Relaxed structures from a DFT study of Sc on Si's site next to interstitial O in SiC (P63mc); 4H polytype, on the quasi-cubic site of Si

They can include metastable forms, forms that only their symmetry keeps from distorting, and reference structures, such as a clean host or a free molecule. Many lattices were held, and may come from another functional. Learned potentials proposed many of the starting structures, and made any amorphous part.

A supercell with the defect (80 C, 1 O, 1 Sc and 79 Si atoms, charge +1, net moment 2 μB), relaxed in HSE06:
161
Lattice="-6.1558 10.6622 0 7.6948 -2.6655 -10.0772 -12.3116 -5.3311 0" pbc="T T T"
Si -3.079 -5.329 -10.073
Si 4.615 -2.658 -10.069
Si -1.554 2.648 -10.067
Si -7.684 2.668 -10.074
Si 1.548 2.66 -10.074
Si -3.102 5.322 -10.061
Si -1.538 -2.662 -10.036
C -6.155 -5.333 -8.188
C -3.082 -5.347 -8.195
C -7.7 -2.664 -8.194
C -4.637 -2.663 -8.198
C 1.568 -2.657 -8.207
C 4.629 -2.663 -8.189
C -9.23 0.007 -8.2
C -6.156 -0.001 -8.187
C -3.104 0.016 -8.212
C 0.029 0.027 -8.214
C 3.084 0.004 -8.189
C -10.766 2.657 -8.202
C -7.69 2.665 -8.187
C -4.622 2.663 -8.192
C -1.543 2.663 -8.183
C 1.549 2.676 -8.192
C -6.156 5.308 -8.206
C -3.083 5.327 -8.179
C 0.006 5.331 -8.221
C -1.534 -2.655 -8.062
Si -4.624 -6.234 -7.556
Si -6.173 -3.557 -7.555
Si 0.085 -3.601 -7.578
Si -7.697 -0.89 -7.562
Si -4.626 -0.894 -7.561
Si 1.549 -0.885 -7.569
Si 4.62 -0.889 -7.558
Si -1.535 -0.787 -7.629
Si -9.228 1.778 -7.561
Si -6.157 1.774 -7.556
Si -3.089 1.786 -7.562
Si 0.012 1.801 -7.568
Si 3.078 1.78 -7.559
Si -7.697 4.438 -7.556
Si -4.618 4.43 -7.552
Si -1.535 4.444 -7.567
Si 1.544 4.452 -7.57
Si -3.058 7.107 -7.56
Si 0.008 7.101 -7.57
Si -3.154 -3.596 -7.547
C -1.537 -0.487 -5.775
C -7.697 -6.227 -5.665
C -3.277 -3.674 -5.7
C -9.249 -3.553 -5.664
C -6.213 -3.559 -5.662
C -10.763 -0.868 -5.673
C -7.702 -0.891 -5.664
C -4.623 -0.901 -5.659
C 1.539 -0.892 -5.667
C -12.299 1.758 -5.676
C -9.226 1.776 -5.666
C -6.159 1.769 -5.66
C -3.09 1.806 -5.667
C 0.025 1.837 -5.673
C -10.8 4.392 -5.665
C -7.699 4.438 -5.659
C -4.596 4.406 -5.661
C -1.531 4.443 -5.67
C -5.916 6.961 -5.742
C -3.019 7.104 -5.67
Sc -1.49 -2.587 -5.434
Si -9.222 -5.328 -5.041
Si -6.163 -5.34 -5.045
Si -7.723 -2.664 -5.036
Si -4.676 -2.695 -5.037
Si -10.75 -2.627 -5.038
Si -9.228 0.01 -5.039
Si -6.168 -0.004 -5.036
Si -3.136 0.047 -5.021
Si 0.073 0.093 -5.025
Si -10.775 2.637 -5.041
Si -13.814 2.66 -5.047
Si -7.694 2.661 -5.038
Si -4.628 2.66 -5.033
Si -1.537 2.679 -5.042
Si -9.276 5.288 -5.042
Si -6.135 5.292 -5.044
Si -3.068 5.327 -5.046
Si 0.005 5.328 -5.042
Si -4.541 7.98 -5.047
O -0.876 -2.196 -3.535
C -9.213 -5.321 -3.151
C -13.806 2.657 -3.158
C -1.541 2.66 -3.154
C -12.321 5.318 -3.155
C -6.155 5.339 -3.152
C -3.078 5.33 -3.155
C -4.493 8.008 -3.151
C -7.732 -2.66 -3.143
C -4.727 -2.688 -3.144
C -10.755 -2.616 -3.147
C -12.313 -0.009 -3.149
C -9.227 0.013 -3.146
C -6.16 -0.001 -3.142
C -3.07 -0.02 -3.143
C 0.089 0.116 -3.143
C -10.777 2.63 -3.148
C -7.69 2.665 -3.144
C -4.614 2.661 -3.149
C -9.295 5.253 -3.147
C -8.087 7.772 -3.013
Si -10.706 -4.363 -2.51
Si -7.687 -4.437 -2.523
Si -12.314 -1.775 -2.518
Si -6.215 -1.779 -2.512
Si -3.274 -1.767 -2.469
Si -9.235 -1.745 -2.505
Si -13.845 0.886 -2.524
Si -10.774 0.871 -2.511
Si -7.695 0.893 -2.511
Si -4.621 0.894 -2.513
Si -1.521 0.892 -2.511
Si -12.293 3.544 -2.524
Si -9.256 3.506 -2.517
Si -6.146 3.55 -2.52
Si -15.299 3.564 -2.518
Si -3.075 3.555 -2.522
Si -7.757 6.049 -2.482
Si -10.803 6.197 -2.513
Si -4.604 6.229 -2.516
Si -5.849 9.063 -2.507
C -6.147 8.89 -0.676
C -10.755 -4.434 -0.622
C -12.312 -1.78 -0.623
C -9.235 -1.763 -0.598
C -6.168 -1.776 -0.619
C -13.851 0.89 -0.63
C -10.77 0.878 -0.603
C -7.696 0.888 -0.604
C -4.612 0.893 -0.626
C -1.536 0.886 -0.623
C -9.237 3.541 -0.622
C -15.374 3.559 -0.624
C -12.312 3.554 -0.631
C -6.144 3.556 -0.631
C -3.074 3.555 -0.627
C -13.846 6.219 -0.631
C -10.776 6.215 -0.617
C -7.702 6.184 -0.604
C -4.615 6.222 -0.627
C -9.269 8.892 -0.597
Si -12.305 -5.32 -0.006
Si -7.7 -2.674 -0.005
Si -12.322 -0.004 -0.004
Si -6.148 0.002 -0.007
Si -16.914 2.662 -0.008
Si -13.845 2.662 0
Si -10.785 2.663 -0.016
Si -7.683 2.673 -0.018
Si -4.61 2.668 -0.003
Si -1.538 2.666 0
Si -12.316 5.326 -0.003
Si -3.076 5.331 -0.005
Si -7.706 7.987 -0.043

A supercell with the defect (80 C, 1 O, 1 Sc and 79 Si atoms, charge +1), relaxed in HSE06:
161
Lattice="-6.1558 10.6622 0 7.6948 -2.6655 -10.0772 -12.3116 -5.3311 0" pbc="T T T"
Si -3.08 -5.328 -10.072
Si 4.614 -2.657 -10.067
Si -6.151 -0.002 -10.076
Si 6.156 0.001 -10.076
Si -1.555 2.649 -10.067
Si -7.684 2.669 -10.073
Si 1.547 2.661 -10.073
Si -3.103 5.323 -10.059
Si -1.538 -2.66 -10.034
C -6.155 -5.332 -8.187
C -3.082 -5.346 -8.194
C -7.701 -2.663 -8.193
C -4.638 -2.662 -8.197
C 1.567 -2.656 -8.206
C 4.628 -2.662 -8.187
C -9.231 0.007 -8.199
C -6.157 -0.001 -8.186
C -3.105 0.017 -8.211
C 0.028 0.028 -8.213
C 3.083 0.004 -8.188
C -10.766 2.658 -8.201
C -7.691 2.666 -8.186
C -4.623 2.664 -8.191
C -1.544 2.664 -8.182
C 1.548 2.677 -8.191
C -6.157 5.309 -8.205
C -3.084 5.328 -8.178
C 0.005 5.332 -8.22
C -1.534 -2.653 -8.06
Si -4.624 -6.234 -7.555
Si -6.174 -3.556 -7.554
Si 0.086 -3.602 -7.578
Si -7.697 -0.889 -7.561
Si -4.627 -0.893 -7.56
Si 1.549 -0.885 -7.567
Si 4.62 -0.888 -7.556
Si -1.536 -0.785 -7.627
Si -9.228 1.778 -7.56
Si -6.158 1.774 -7.555
Si -3.089 1.787 -7.561
Si 0.012 1.802 -7.567
Si 3.077 1.781 -7.558
Si -7.698 4.439 -7.555
Si -4.618 4.431 -7.551
Si -1.536 4.445 -7.566
Si 1.543 4.453 -7.569
Si -3.058 7.107 -7.558
Si 0.008 7.102 -7.569
Si -3.155 -3.595 -7.545
C -1.538 -0.486 -5.772
C -7.698 -6.226 -5.664
C -3.277 -3.673 -5.697
C -9.25 -3.552 -5.663
C -6.214 -3.559 -5.661
C -10.764 -0.867 -5.672
C -7.703 -0.89 -5.663
C -4.625 -0.901 -5.658
C 1.537 -0.891 -5.665
C -12.299 1.759 -5.675
C -9.227 1.777 -5.665
C -6.16 1.77 -5.659
C -3.091 1.807 -5.666
C 0.024 1.839 -5.672
C -10.801 4.392 -5.664
C -7.7 4.439 -5.658
C -4.597 4.407 -5.66
C -1.532 4.444 -5.669
C -5.915 6.959 -5.742
C -3.02 7.104 -5.668
Sc -1.486 -2.588 -5.439
Si -9.223 -5.327 -5.04
Si -6.164 -5.339 -5.044
Si -7.724 -2.663 -5.035
Si -4.677 -2.694 -5.035
Si -10.751 -2.626 -5.037
Si -9.229 0.011 -5.038
Si -6.169 -0.003 -5.035
Si -3.137 0.048 -5.02
Si 0.071 0.095 -5.024
Si -10.776 2.638 -5.04
Si -13.815 2.661 -5.046
Si -7.695 2.662 -5.037
Si -4.629 2.66 -5.032
Si -1.538 2.68 -5.041
Si -9.277 5.288 -5.041
Si -6.135 5.291 -5.042
Si -3.069 5.328 -5.045
Si 0.004 5.329 -5.041
Si -4.542 7.981 -5.045
O -0.879 -2.192 -3.537
C -9.214 -5.319 -3.15
C -13.807 2.659 -3.157
C -1.542 2.662 -3.152
C -12.322 5.319 -3.154
C -6.156 5.34 -3.151
C -3.079 5.331 -3.154
C -4.495 8.009 -3.15
C -7.733 -2.658 -3.142
C -4.728 -2.687 -3.143
C -10.756 -2.614 -3.146
C -12.314 -0.007 -3.148
C -9.228 0.015 -3.145
C -6.161 0 -3.14
C -3.071 -0.018 -3.141
C 0.088 0.118 -3.141
C -10.778 2.631 -3.147
C -7.691 2.666 -3.143
C -4.615 2.662 -3.148
C -9.296 5.254 -3.146
C -8.088 7.774 -3.014
Si -10.707 -4.362 -2.509
Si -7.687 -4.436 -2.522
Si -12.315 -1.773 -2.517
Si -6.216 -1.777 -2.511
Si -3.275 -1.766 -2.467
Si -9.236 -1.743 -2.503
Si -13.845 0.887 -2.523
Si -10.775 0.872 -2.51
Si -7.696 0.895 -2.509
Si -4.622 0.895 -2.512
Si -1.522 0.894 -2.51
Si -12.294 3.546 -2.523
Si -9.257 3.507 -2.516
Si -15.3 3.565 -2.517
Si -6.147 3.55 -2.519
Si -3.076 3.556 -2.521
Si -7.758 6.051 -2.482
Si -10.803 6.198 -2.512
Si -4.605 6.231 -2.515
Si -5.852 9.065 -2.507
C -6.148 8.891 -0.676
C -10.756 -4.432 -0.621
C -12.313 -1.779 -0.622
C -9.235 -1.762 -0.596
C -6.169 -1.775 -0.617
C -13.852 0.891 -0.628
C -10.77 0.88 -0.602
C -7.697 0.889 -0.602
C -4.612 0.894 -0.625
C -1.537 0.887 -0.622
C -9.238 3.542 -0.621
C -15.374 3.56 -0.623
C -12.313 3.555 -0.63
C -6.145 3.557 -0.63
C -3.074 3.556 -0.625
C -13.847 6.22 -0.63
C -10.777 6.216 -0.617
C -7.703 6.186 -0.604
C -4.616 6.223 -0.626
C -9.27 8.893 -0.596
Si -12.306 -5.319 -0.005
Si -7.7 -2.673 -0.004
Si -12.322 -0.003 -0.003
Si -6.148 0.003 -0.006
Si -16.914 2.663 -0.007
Si -10.786 2.664 -0.015
Si -7.684 2.674 -0.017
Si -4.611 2.669 -0.002
Si -12.317 5.327 -0.002
Si -3.077 5.332 -0.004
Si -7.706 7.989 -0.042
